Calculated properties

1. RuTi in Pm-3m, Pd on Ti's site: PBEsol on r2SCAN geometries (remark: not checked against measurements; may not be converged with the cell's size) solution energy of Pd relative to bulk Pd and bulk Ti 2.12 eV